First-principles data

Mg2 S5 Se2 Sn5 (R3m) by HISS -> near-Fermi-level density of states (DOS, window half-width ≈ 0.4 eV) 0.035 states/eV per atom
H4NiO2F2 (C2/m) by r²SCAN+rVV10 -> maximum atom-resolved spin moment 1.752 Bohr magnetons